| compound | system | functional | ionization energy [eV] |
|---|---|---|---|
| InNbS4 | sheet | DFT (PBE) | 6.1 |